r2SCAN predicts that orthorhombic Nb$_6$VAu (Cmmm) has a CIE L* of 83, a CIELAB a* of 0.00, a color parameter b* of 6 and a chroma in the CIE L*a*b* colour space of 6.
r2SCAN+U predicts that KTi4Cl11 (P1) has a fully spin-polarised energy range at the top of the valence band of 0.00 eV and an opposite-spin CBM relative to the overall CBM of 0.26 eV.
r2SCAN predicts that CsZn2AsH2 (Cmcm) has a Zn quadrupolar coupling magnitude of 7.79 MHz, a highest nuclear quadrupole resonance frequency of zinc of 2.31 MHz, an arsenic electric field gradient (V$_{zz}$) of 3.69 ×10²¹ V/m², an As quadrupolar asymmetry parameter η$_Q$ of 0.03, an As quadrupolar coupling magnitude of 27.7 MHz and a highest nuclear quadrupole resonance frequency of arsenic of 13.9 MHz.
r2SCAN+rVV10 gives triclinic C$_4$H$_4$O$_2$ (P$\bar{1}$) an elastic constant C$_{24}$ of 1.3 GPa, an elastic constant C$_{25}$ of 3.6 GPa, an elastic constant C$_{26}$ of 5.5 GPa, an elastic constant C$_{34}$ of 0.8 GPa, an elastic constant C$_{35}$ of -1.6 GPa and an elastic constant C$_{36}$ of 2.2 GPa.
r2SCAN gives tetragonal Sc$_5$TiAu$_4$ (P4/mmm) a magnitude of the spin contribution to the titanium magnetic moment in the presence of SOC of 1.35 μB.
r2SCAN gives BaSr5Au3 (P2/m) a V/N of 42.9 Å3/atom.
r2SCAN gives NaZnZr2F11 (C2/m) a 3d-projected electron count per Zn site in the occupied bands of 10, a centre of gravity of the occupied Zn 3d states with respect to the top of the valence band of -2.17 eV, a 4d-projected electron count per Zr site in the occupied bands of 1.5, a centre of gravity of the occupied Zr 4d states with respect to the top of the valence band of -3.23 eV, a 2p-projected electron count per F site in the occupied bands of 5.6 and a centre of gravity of the occupied F 2p states with respect to the top of the valence band of -2.07 eV.
r2SCAN+rVV10 predicts that Cs2PtBr3Cl (Amm2) has a V/N of 39.0 Å3/atom.
r2SCAN predicts that Sr4PdPt (I41/amd) has an elastic constant C$_{11}$ of 79.2 GPa, an elastic constant C$_{12}$ of 10.3 GPa, an elastic constant C$_{13}$ of 10.2 GPa, an elastic constant C$_{33}$ of 79.6 GPa, an elastic constant C$_{44}$ of 5.6 GPa and an elastic constant C$_{66}$ of 5.5 GPa.
r2SCAN predicts that orthorhombic CaMg$_4$ (Immm) has an average Bader volume per Ca atom of 17.4 Å3 and an average Bader volume per Mg atom of 27.6 Å3.
r2SCAN predicts that rhombohedral Sc$_2$Rh$_4$ZnIn (R$\bar{3}$m) has a Sc 3d partial density of states at the Fermi level per eV per Sc atom of 0.31, a Rh 4d partial density of states at the Fermi level per eV per Rh atom of 0.28, a Zn 3d partial density of states at the Fermi level per eV per Zn atom of 0.007, an In 5s partial density of states at the Fermi level per eV per In atom of 0.075 and an In 5p partial density of states at the Fermi level per eV per In atom of 0.35.
r2SCAN+rVV10 gives monoclinic CsPmSnS$_3$ (P2$_1$/m) an average partial charge on cesium by Bader partitioning of 0.82 e, an average partial charge on promethium by Bader partitioning of 1.94 e, an average partial charge on tin by Bader partitioning of 0.87 e and an average partial charge on sulfur by Bader partitioning of -1.21 e.
r2SCAN+rVV10 gives monoclinic C$_8$H$_8$N$_4$O$_2$S (Cc) a theoretical E$_g$ of 4.01 eV.
r2SCAN gives tetragonal CaTiN$_2$ (P4/nmm) a 3d-projected electron count per Ti site in the occupied bands of 2.3, a centre of gravity of the occupied Ti 3d states with respect to the top of the valence band of -2.89 eV, a 2p-projected electron count per N site in the occupied bands of 4.4 and a centre of gravity of the occupied N 2p states with respect to the top of the valence band of -2.25 eV.
r2SCAN predicts that tetragonal Zr$_2$FeIr (P4/mmm) has an optical dielectric constant (real part, 633 nm) of 1.7 and an imaginary permittivity ε″ at 633 nm of 18.
r2SCAN+rVV10 gives monoclinic LaMgInBi$_3$ (P2$_1$/m) an elastic constant C$_{11}$ of 70.2 GPa, an elastic constant C$_{12}$ of 36.7 GPa, an elastic constant C$_{13}$ of 17.8 GPa, an elastic constant C$_{22}$ of 75.4 GPa, an elastic constant C$_{23}$ of 31.4 GPa and an elastic constant C$_{33}$ of 48.4 GPa.
r2SCAN predicts that tetragonal Pt$_5$AuZn$_4$ (P4/mmm) has a DOS at E$_F$ of 0.26 per eV per atom.
r2SCAN+rVV10 gives monoclinic Sr$_8$P$_5$ (C2/m) a Sr 4d partial density of states at the Fermi level per eV per Sr atom of 0.11 and a P 3p partial density of states at the Fermi level per eV per P atom of 0.071.
r2SCAN gives orthorhombic Gd$_2$Ir$_3$Ge$_5$ (Ibam) a DOS at E$_F$ of 0.34 per eV per atom.
r2SCAN gives Pd2Se3 (C2/m) an average partial charge on palladium by Bader partitioning of 0.24 e and an average partial charge on selenium by Bader partitioning of -0.16 e.
r2SCAN+rVV10 predicts that Cs2Ag2US4 (C2/m) has a magnitude of the spin contribution to the uranium magnetic moment in the presence of SOC of 1.79 μB and a net μ$_{spin}$ (SOC) of 1.87 μB per formula unit.
r2SCAN gives Gd4NCl5 (C2/m) an effective mass of electrons of 0.32 mₑ.
r2SCAN+rVV10 gives monoclinic C$_{12}$H$_{13}$BrO$_2$ (C2) a V/N of 9.5 Å3/atom.
r2SCAN predicts that monoclinic BaPt$_2$AlSn (P2$_1$/m) has an enthalpy of formation of -0.89 eV atom⁻¹.
r2SCAN gives monoclinic CaMgAu$_2$Sb$_2$ (Pm) a minimum magnesium–gold bond distance d$_{min}$ of 2.72 Å, a minimum gold–antimony bond distance d$_{min}$ of 2.76 Å and a minimum calcium–gold bond distance d$_{min}$ of 2.90 Å.
r2SCAN gives tetragonal NbIr (P4/mmm) an average Bader volume per Nb atom of 12.7 Å3 and an average Bader volume per Ir atom of 19.0 Å3.
r2SCAN gives tetragonal MnRhPdGe (I$\bar{4}$m2) an enthalpy of formation of -0.46 eV atom⁻¹.
r2SCAN+rVV10 gives LaSnBi (Cmcm) a CIE L* of 74, a CIELAB a* of 3, a color parameter b* of -1 and a chroma in the CIE L*a*b* colour space of 3.
r2SCAN+rVV10 gives Ba3UZrS6 (R-3c) a barium electric field gradient (V$_{zz}$) of 4.88 ×10²¹ V/m², a Ba quadrupolar asymmetry parameter η$_Q$ of 0.58, a Ba quadrupolar coupling magnitude of 27.9 MHz, a highest nuclear quadrupole resonance frequency of barium of 14.7 MHz, a zirconium electric field gradient (V$_{zz}$) of -9.08 ×10²¹ V/m² and a Zr quadrupolar asymmetry parameter η$_Q$ of 0.00.
r2SCAN gives orthorhombic Ba$_2$CuO$_3$ (Immm) a band-gap shift per unit pressure of -2.0 meV/GPa, a theoretical change in band gap per unit volumetric strain of 0.18 eV, a theoretical direct band gap deformation potential ∂E$_g$,dir/∂ln V of -0.18 eV, a relative change in magnetic moment per unit volumetric strain, (dM/M)/(dV/V) of 0.09 and a bulk modulus −V(∂P/∂V) of 91.2 GPa.
r2SCAN predicts that monoclinic AgAl(SeO$_4$)$_2$ (C2/m) has a splitting of the top two valence bands of 0.23 eV.
r2SCAN+SOC gives monoclinic Cs$_3$AlTe$_3$ (P2$_1$/c) a spin splitting ΔE$_{VB}$ of 0.00 meV, a VB spin-splitting coefficient α of 0.00 eV Å, a conduction-electron spin splitting of 0.00 meV and a conduction-band spin-splitting coefficient α of 0.00 eV Å.